DFT results

Calculations on the iron–cesium neutral-atom pair in isolation (CM-frame energies, classical scattering off the repulsive wall of the lowest electronic state found) with scalar-relativistic MP2 (remark: not checked against measurements; less sure, as one determinant describes the pair poorly; far from CCSD(T), as second order isn't enough) yield a diffusion cross-section Q⁽¹⁾ at E = 100 eV of 4.33 Å², a diffusion cross-section Q⁽¹⁾ at E = 300 eV of 2.77 Å², a diffusion cross-section Q⁽¹⁾ at E = 1000 eV of 1.53 Å² and a diffusion cross-section Q⁽¹⁾ at E = 3000 eV of 0.804 Å².

Calculations on the strontium–lutetium neutral-atom pair in isolation (CM-frame energies, classical scattering off the repulsive wall of the lowest electronic state found) with scalar-relativistic ωB97M-V (remark: not checked against measurements) yield a diffusion cross-section Q⁽¹⁾ at E = 100 eV of 5.14 Å², a diffusion cross-section Q⁽¹⁾ at E = 300 eV of 3.22 Å², a diffusion cross-section Q⁽¹⁾ at E = 1000 eV of 1.80 Å² and a diffusion cross-section Q⁽¹⁾ at E = 3000 eV of 1.00 Å².

With scalar-relativistic MP2, we obtain for an isolated pair of neutral F and Si atoms (lowest electronic state found, classical scattering by the repulsive part of the potential, by centre-of-mass energy) (remark: not checked against measurements) a diffusion cross-section Q⁽¹⁾ at E = 100 eV of 2.07 Å², a diffusion cross-section Q⁽¹⁾ at E = 300 eV of 1.17 Å², a diffusion cross-section Q⁽¹⁾ at E = 1000 eV of 0.478 Å² and a diffusion cross-section Q⁽¹⁾ at E = 3000 eV of 0.191 Å².

With scalar-relativistic r²SCAN, we obtain for the selenium–rhenium neutral-atom pair in isolation (CM-frame energies, classical scattering off the repulsive wall of the lowest electronic state found) (remark: not checked against measurements) a diffusion cross-section Q⁽¹⁾ at E = 100 eV of 4.77 Å², a diffusion cross-section Q⁽¹⁾ at E = 300 eV of 3.09 Å², a diffusion cross-section Q⁽¹⁾ at E = 1000 eV of 1.74 Å² and a diffusion cross-section Q⁽¹⁾ at E = 3000 eV of 0.975 Å².

With scalar-relativistic MP2, we obtain for an isolated pair of neutral Ga and Tl atoms (lowest electronic state found, classical scattering by the repulsive part of the potential, by centre-of-mass energy) (remark: not checked against measurements) a diffusion cross-section Q⁽¹⁾ at E = 100 eV of 4.82 Å² and a diffusion cross-section Q⁽¹⁾ at E = 300 eV of 3.15 Å².

Calculations on the silicon–lead neutral-atom pair in isolation (CM-frame energies, classical scattering off the repulsive wall of the lowest electronic state found) with scalar-relativistic MP2 (remark: not checked against measurements) yield a diffusion cross-section Q⁽¹⁾ at E = 100 eV of 4.22 Å² and a diffusion cross-section Q⁽¹⁾ at E = 300 eV of 2.62 Å².

With scalar-relativistic LDA, we obtain for the scandium–selenium neutral-atom pair in isolation (CM-frame energies, classical scattering off the repulsive wall of the lowest electronic state found) (remark: not checked against measurements) a diffusion cross-section Q⁽¹⁾ at E = 100 eV of 3.89 Å², a diffusion cross-section Q⁽¹⁾ at E = 300 eV of 2.35 Å², a diffusion cross-section Q⁽¹⁾ at E = 1000 eV of 1.16 Å² and a diffusion cross-section Q⁽¹⁾ at E = 3000 eV of 0.576 Å².

Calculations on an isolated pair of neutral He and Cl atoms (lowest electronic state found, classical scattering by the repulsive part of the potential, by centre-of-mass energy) with scalar-relativistic LDA (remark: not checked against measurements) yield a diffusion cross-section Q⁽¹⁾ at E = 100 eV of 1.11 Å², a diffusion cross-section Q⁽¹⁾ at E = 300 eV of 0.533 Å², a diffusion cross-section Q⁽¹⁾ at E = 1000 eV of 0.177 Å² and a diffusion cross-section Q⁽¹⁾ at E = 3000 eV of 0.0513 Å².

Calculations on the phosphorus–cesium neutral-atom pair in isolation (CM-frame energies, classical scattering off the repulsive wall of the lowest electronic state found) with scalar-relativistic PBE0 (remark: not checked against measurements) yield a diffusion cross-section Q⁽¹⁾ at E = 100 eV of 4.73 Å², a diffusion cross-section Q⁽¹⁾ at E = 300 eV of 2.75 Å², a diffusion cross-section Q⁽¹⁾ at E = 1000 eV of 1.34 Å² and a diffusion cross-section Q⁽¹⁾ at E = 3000 eV of 0.633 Å².

Calculations on the arsenic–molybdenum neutral-atom pair in isolation (CM-frame energies, classical scattering off the repulsive wall of the lowest electronic state found) with scalar-relativistic CCSD(T) (remark: not checked against measurements; less sure, as one determinant describes the pair poorly) yield a diffusion cross-section Q⁽¹⁾ at E = 100 eV of 4.51 Å², a diffusion cross-section Q⁽¹⁾ at E = 300 eV of 2.80 Å² and a diffusion cross-section Q⁽¹⁾ at E = 1000 eV of 1.49 Å².

Calculations on the calcium–gold neutral-atom pair in isolation (CM-frame energies, classical scattering off the repulsive wall of the lowest electronic state found) with scalar-relativistic CCSD(T) (remark: not checked against measurements) yield a diffusion cross-section Q⁽¹⁾ at E = 100 eV of 4.45 Å².

With scalar-relativistic LDA, we obtain for the hydrogen–magnesium neutral-atom pair in isolation (CM-frame energies, classical scattering off the repulsive wall of the lowest electronic state found) (remark: not checked against measurements) a diffusion cross-section Q⁽¹⁾ at E = 100 eV of 0.558 Å², a diffusion cross-section Q⁽¹⁾ at E = 300 eV of 0.204 Å² and a diffusion cross-section Q⁽¹⁾ at E = 1000 eV of 0.0578 Å².

With scalar-relativistic Hartree-Fock, we obtain for the magnesium–chromium neutral-atom pair in isolation (CM-frame energies, classical scattering off the repulsive wall of the lowest electronic state found) (remark: not checked against measurements) a diffusion cross-section Q⁽¹⁾ at E = 100 eV of 3.07 Å², a diffusion cross-section Q⁽¹⁾ at E = 300 eV of 1.67 Å², a diffusion cross-section Q⁽¹⁾ at E = 1000 eV of 0.739 Å² and a diffusion cross-section Q⁽¹⁾ at E = 3000 eV of 0.334 Å².

Calculations on the zinc–gold neutral-atom pair in isolation (CM-frame energies, classical scattering off the repulsive wall of the lowest electronic state found) with scalar-relativistic Hartree-Fock (remark: not checked against measurements) yield a diffusion cross-section Q⁽¹⁾ at E = 100 eV of 4.72 Å², a diffusion cross-section Q⁽¹⁾ at E = 300 eV of 3.01 Å², a diffusion cross-section Q⁽¹⁾ at E = 1000 eV of 1.69 Å² and a diffusion cross-section Q⁽¹⁾ at E = 3000 eV of 0.947 Å².

Calculations on the carbon–copper neutral-atom pair in isolation (CM-frame energies, classical scattering off the repulsive wall of the lowest electronic state found) with scalar-relativistic PBE0 (remark: not checked against measurements) yield a diffusion cross-section Q⁽¹⁾ at E = 100 eV of 1.87 Å², a diffusion cross-section Q⁽¹⁾ at E = 300 eV of 1.08 Å², a diffusion cross-section Q⁽¹⁾ at E = 1000 eV of 0.519 Å² and a diffusion cross-section Q⁽¹⁾ at E = 3000 eV of 0.214 Å².

With scalar-relativistic r²SCAN, we obtain for the potassium–cobalt neutral-atom pair in isolation (CM-frame energies, classical scattering off the repulsive wall of the lowest electronic state found) (remark: not checked against measurements) a diffusion cross-section Q⁽¹⁾ at E = 100 eV of 2.98 Å², a diffusion cross-section Q⁽¹⁾ at E = 300 eV of 1.80 Å², a diffusion cross-section Q⁽¹⁾ at E = 1000 eV of 0.974 Å² and a diffusion cross-section Q⁽¹⁾ at E = 3000 eV of 0.470 Å².

With scalar-relativistic ωB97M-V, we obtain for the xenon–lutetium neutral-atom pair in isolation (CM-frame energies, classical scattering off the repulsive wall of the lowest electronic state found) (remark: not checked against measurements) a diffusion cross-section Q⁽¹⁾ at E = 100 eV of 6.03 Å², a diffusion cross-section Q⁽¹⁾ at E = 300 eV of 3.74 Å², a diffusion cross-section Q⁽¹⁾ at E = 1000 eV of 2.09 Å² and a diffusion cross-section Q⁽¹⁾ at E = 3000 eV of 1.17 Å².

Calculations on the lithium–rhenium neutral-atom pair in isolation (CM-frame energies, classical scattering off the repulsive wall of the lowest electronic state found) with scalar-relativistic ωB97M-V (remark: not checked against measurements) yield a diffusion cross-section Q⁽¹⁾ at E = 100 eV of 2.09 Å², a diffusion cross-section Q⁽¹⁾ at E = 300 eV of 1.14 Å², a diffusion cross-section Q⁽¹⁾ at E = 1000 eV of 0.520 Å² and a diffusion cross-section Q⁽¹⁾ at E = 3000 eV of 0.220 Å².

With scalar-relativistic ωB97M-V, we obtain for an isolated pair of neutral Te and Au atoms (lowest electronic state found, classical scattering by the repulsive part of the potential, by centre-of-mass energy) (remark: not checked against measurements) a diffusion cross-section Q⁽¹⁾ at E = 100 eV of 5.78 Å², a diffusion cross-section Q⁽¹⁾ at E = 300 eV of 3.87 Å², a diffusion cross-section Q⁽¹⁾ at E = 1000 eV of 2.25 Å² and a diffusion cross-section Q⁽¹⁾ at E = 3000 eV of 1.26 Å².

With scalar-relativistic ωB97M-V, we obtain for the copper–ruthenium neutral-atom pair in isolation (CM-frame energies, classical scattering off the repulsive wall of the lowest electronic state found) (remark: not checked against measurements) a diffusion cross-section Q⁽¹⁾ at E = 100 eV of 3.92 Å², a diffusion cross-section Q⁽¹⁾ at E = 300 eV of 2.49 Å², a diffusion cross-section Q⁽¹⁾ at E = 1000 eV of 1.40 Å² and a diffusion cross-section Q⁽¹⁾ at E = 3000 eV of 0.765 Å².

Calculations on an isolated pair of neutral C and O atoms (lowest electronic state found, classical scattering by the repulsive part of the potential, by centre-of-mass energy) with scalar-relativistic CCSD(T) (remark: not checked against measurements) yield a diffusion cross-section Q⁽¹⁾ at E = 100 eV of 1.11 Å², a diffusion cross-section Q⁽¹⁾ at E = 300 eV of 0.625 Å², a diffusion cross-section Q⁽¹⁾ at E = 1000 eV of 0.230 Å² and a diffusion cross-section Q⁽¹⁾ at E = 3000 eV of 0.0758 Å².

Calculations on the ruthenium–rhenium neutral-atom pair in isolation (CM-frame energies, classical scattering off the repulsive wall of the lowest electronic state found) with scalar-relativistic LDA (remark: not checked against measurements) yield a diffusion cross-section Q⁽¹⁾ at E = 100 eV of 4.66 Å², a diffusion cross-section Q⁽¹⁾ at E = 300 eV of 3.23 Å², a diffusion cross-section Q⁽¹⁾ at E = 1000 eV of 1.95 Å² and a diffusion cross-section Q⁽¹⁾ at E = 3000 eV of 1.10 Å².

Calculations on the neon–krypton neutral-atom pair in isolation (CM-frame energies, classical scattering off the repulsive wall of the lowest electronic state found) with scalar-relativistic CCSD(T) (remark: the same calculation in r2SCAN missed its lab check on noble gases' repulsion below 80 eV) yield a diffusion cross-section Q⁽¹⁾ at E = 100 eV of 3.06 Å², a diffusion cross-section Q⁽¹⁾ at E = 300 eV of 1.75 Å², a diffusion cross-section Q⁽¹⁾ at E = 1000 eV of 0.852 Å² and a diffusion cross-section Q⁽¹⁾ at E = 3000 eV of 0.382 Å².

With scalar-relativistic r²SCAN, we obtain for the manganese–zirconium neutral-atom pair in isolation (CM-frame energies, classical scattering off the repulsive wall of the lowest electronic state found) (remark: not checked against measurements) a diffusion cross-section Q⁽¹⁾ at E = 100 eV of 3.53 Å², a diffusion cross-section Q⁽¹⁾ at E = 300 eV of 2.32 Å², a diffusion cross-section Q⁽¹⁾ at E = 1000 eV of 1.34 Å² and a diffusion cross-section Q⁽¹⁾ at E = 3000 eV of 0.686 Å².

With scalar-relativistic MP2, we obtain for the yttrium–iridium neutral-atom pair in isolation (CM-frame energies, classical scattering off the repulsive wall of the lowest electronic state found) (remark: not checked against measurements; far from CCSD(T), as second order isn't enough) a diffusion cross-section Q⁽¹⁾ at E = 100 eV of 4.80 Å² and a diffusion cross-section Q⁽¹⁾ at E = 300 eV of 3.27 Å².

Calculations on the hafnium–iridium neutral-atom pair in isolation (CM-frame energies, classical scattering off the repulsive wall of the lowest electronic state found) with scalar-relativistic PBE0 (remark: not checked against measurements) yield a diffusion cross-section Q⁽¹⁾ at E = 100 eV of 5.01 Å², a diffusion cross-section Q⁽¹⁾ at E = 300 eV of 3.47 Å², a diffusion cross-section Q⁽¹⁾ at E = 1000 eV of 2.13 Å² and a diffusion cross-section Q⁽¹⁾ at E = 3000 eV of 1.27 Å².

With scalar-relativistic CCSD(T), we obtain for an isolated pair of neutral Se and Sb atoms (lowest electronic state found, classical scattering by the repulsive part of the potential, by centre-of-mass energy) (remark: not checked against measurements) a diffusion cross-section Q⁽¹⁾ at E = 100 eV of 4.92 Å² and a diffusion cross-section Q⁽¹⁾ at E = 300 eV of 3.10 Å².

With scalar-relativistic ωB97M-V, we obtain for the aluminum–rhenium neutral-atom pair in isolation (CM-frame energies, classical scattering off the repulsive wall of the lowest electronic state found) (remark: not checked against measurements) a diffusion cross-section Q⁽¹⁾ at E = 100 eV of 3.90 Å², a diffusion cross-section Q⁽¹⁾ at E = 300 eV of 2.36 Å², a diffusion cross-section Q⁽¹⁾ at E = 1000 eV of 1.22 Å² and a diffusion cross-section Q⁽¹⁾ at E = 3000 eV of 0.616 Å².

With scalar-relativistic PBE0, we obtain for the beryllium–thallium neutral-atom pair in isolation (CM-frame energies, classical scattering off the repulsive wall of the lowest electronic state found) (remark: not checked against measurements) a diffusion cross-section Q⁽¹⁾ at E = 100 eV of 2.68 Å², a diffusion cross-section Q⁽¹⁾ at E = 300 eV of 1.50 Å², a diffusion cross-section Q⁽¹⁾ at E = 1000 eV of 0.685 Å² and a diffusion cross-section Q⁽¹⁾ at E = 3000 eV of 0.299 Å².

Calculations on the germanium–antimony neutral-atom pair in isolation (CM-frame energies, classical scattering off the repulsive wall of the lowest electronic state found) with scalar-relativistic LDA (remark: not checked against measurements) yield a diffusion cross-section Q⁽¹⁾ at E = 100 eV of 4.54 Å², a diffusion cross-section Q⁽¹⁾ at E = 300 eV of 2.93 Å², a diffusion cross-section Q⁽¹⁾ at E = 1000 eV of 1.65 Å² and a diffusion cross-section Q⁽¹⁾ at E = 3000 eV of 0.864 Å².

With scalar-relativistic PBE0, we obtain for the copper–cadmium neutral-atom pair in isolation (CM-frame energies, classical scattering off the repulsive wall of the lowest electronic state found) (remark: not checked against measurements) a diffusion cross-section Q⁽¹⁾ at E = 100 eV of 4.37 Å², a diffusion cross-section Q⁽¹⁾ at E = 300 eV of 2.74 Å², a diffusion cross-section Q⁽¹⁾ at E = 1000 eV of 1.47 Å² and a diffusion cross-section Q⁽¹⁾ at E = 3000 eV of 0.795 Å².

With scalar-relativistic ωB97M-V, we obtain for the argon–technetium neutral-atom pair in isolation (CM-frame energies, classical scattering off the repulsive wall of the lowest electronic state found) (remark: not checked against measurements) a diffusion cross-section Q⁽¹⁾ at E = 100 eV of 3.98 Å², a diffusion cross-section Q⁽¹⁾ at E = 300 eV of 2.42 Å², a diffusion cross-section Q⁽¹⁾ at E = 1000 eV of 1.27 Å² and a diffusion cross-section Q⁽¹⁾ at E = 3000 eV of 0.613 Å².